Calculated properties

Hg₂Zn₃STe₄ [R3m] by PBEsol -> volume per atom 28.6 Å³/atom
Li₄BaP₂ [R3̄m] by evGW@r²SCAN -> calculated energy gap 1.73 eV
SnSi₄C₅ [I4̄m2] by PBEsol -> min. optical phonon freq. at Γ (imag. as negative) 139.0 1/cm
anti-CdI2-type Ta₂C, (112̄0) in-plane biaxial strain of +1.6% by r2SCAN (remark: doubtful) -> average Fermi velocity 4.338 10⁵ m/s